Computed values

Q: What does rev-vdW-DF2//r²SCAN+rVV10 give for NH3 on the hydroxylated (-111) facet of monoclinic-phase HfO2 bearing both terminal (2.3 nm⁻²) and bridging (2.3 nm⁻²) OH (coverage 0.76 per nm², intact) (remark: not checked against measurements)?
A: The adsorption energy (negative if bound) is -1.32 eV.

Task: estimate the rev-vdW-DF2 result for Ru(C6H6)(chd) adsorbed on Ru(0001) precovered with 3.8 CO per nm² (1.59 nm² cell, chd: 1,3-cyclohexadiene) (remark: this method missed its lab check on clean surfaces).
Answer: adsorption energy E_ads (negative = bound) -2.03 eV and weakening of adsorption relative to the clean surface (positive if weaker) -0.27 eV

Q: What does vdW-DF2 give for SiH(NMe2)3 adsorbed on bare Ti(0001) (coverage 0.84 per nm², intact) (remark: the same calculation in r2SCAN+rVV10 missed its lab check; at best metastable, as a reacted form is lower in r2SCAN+rVV10)?
A: The adsorption energy (negative if bound) is -0.92 eV.

Task: estimate the r²SCAN+rVV10 result for atomic N adsorbed on α-quartz SiO2(0001) with 9.7 geminal silanols per nm² (coverage 0.70 per nm²) (remark: this method missed its lab check; at best metastable, as a reacted form is lower in r2SCAN+rVV10).
Answer: adsorption energy (negative if bound) -0.12 eV and binding energy relative to ½ N2 (negative = more stable than ½ N2) 4.67 eV

Q: What does rev-vdW-DF2 give for BF3 on the bare Ta-terminated θ-TaN(0001) surface (coverage 1.12 per nm², intact) (remark: the same calculation in r2SCAN+rVV10 missed its lab check; the surface is metastable, as it has a lower form)?
A: The adsorption energy (negative if bound) is -1.24 eV.

Task: estimate the RPBE//rev-vdW-DF2 result for Ir(111) with adsorbed H2 (remark: the same calculation in rev-vdW-DF2 missed its lab check).
Answer: adsorption energy E_ads (negative = bound) 0.02 eV

Task: estimate the rev-vdW-DF2//r²SCAN+rVV10 result for 1,2,4-triazole adsorbed on amorphous Si3N4 with 4.3 NH2 and 4.3 NH per nm² (coverage 0.86 per nm², intact) (remark: not checked against measurements; one small patch, and a learned potential made the glass; the surface is metastable, as it has a lower form).
Answer: adsorption energy (negative if bound) -1.02 eV

Task: estimate the rev-vdW-DF2 result for MoOCl4 adsorbed on Mo(110) precovered with 5.3 Cl per nm² (1.12 nm² cell) (remark: this method missed its lab check on clean surfaces; the layer rearranges into a higher form than its reference, and a lower one may exist; it may split as it lands).
Answer: adsorption energy E_ads (negative = bound) -4.56 eV

Task: estimate the RPBE-D3//r²SCAN+rVV10 result for tricarbonyl(2,3-dimethylbutadiene)ruthenium adsorbed on Si(100)-(2×1), with one OH and one H on each dimer, and every OH on the same side of the row (coverage 0.85 per nm², intact) (remark: not checked against measurements).
Answer: adsorption energy (negative if bound) -0.60 eV

Task: estimate the HSE06-D3//r²SCAN+rVV10 result for HfCl4 adsorbed on a fluorinated α-Al2O3(0001) surface bearing 5.1 terminal F/nm² and 5.1 bridging F/nm² (coverage 0.73 per nm², intact) (remark: not checked against measurements).
Answer: adsorption energy (negative if bound) -1.17 eV

Task: estimate the r²SCAN+rVV10 result for NbCl5 on an unpassivated Ge(100) wafer surface, p(2×2) with buckled dimers (coverage 0.78 per nm², intact) (remark: this method missed its lab check; partly dissociated, with a bond stretched by over 18%).
Answer: adsorption energy (negative if bound) -1.92 eV

Task: estimate the HSE06-D3//r²SCAN+rVV10 result for EtOH adsorbed on bare MgO(100) (coverage 0.71 per nm², intact).
Answer: adsorption energy (negative if bound) -0.84 eV

Q: What does RPBE//rev-vdW-DF2 give for SiH4 on the Si-terminated C49-TiSi2(021) surface (a < c < b) (remark: the same calculation in rev-vdW-DF2 missed its lab check)?
A: The adsorption energy E_ads (negative = bound) is 0.32 eV.

Q: What does optB88-vdW//rev-vdW-DF2 give for Al(C2H5)3 on the Al/Ni-terminated (110) surface of NiAl at an initial CO coverage of 4.3 nm⁻² (0.94 nm² cell) (remark: the same calculation in rev-vdW-DF2 missed its lab check on clean surfaces; it may split as it lands)?
A: The adsorption energy E_ads (negative = bound) is -1.26 eV and the weakening of adsorption relative to the clean surface (positive if weaker) is -0.01 eV.

Q: What does HSE06-D3//r²SCAN+rVV10 give for hexafluoroacetylacetone (enol) adsorbed on fluorinated wurtzite ZnO(10-10), with 11.9 F per nm² (coverage 0.75 per nm², intact) (remark: not checked against measurements; the surface is metastable, as it has a lower form; at best metastable, as a reacted form is lower in r2SCAN+rVV10; a bond of the surface opens)?
A: The adsorption energy (negative if bound) is -0.82 eV.

Q: What does optB88-vdW//rev-vdW-DF2 give for cod adsorbed on Al-terminated θ-CuAl2(001) (cod: 1,5-cyclooctadiene) (remark: the same calculation in rev-vdW-DF2 missed its lab check)?
A: The adsorption energy E_ads (negative = bound) is -1.37 eV and the formation energy with CH4(g) and H2(g) as reference states is 6.75 eV.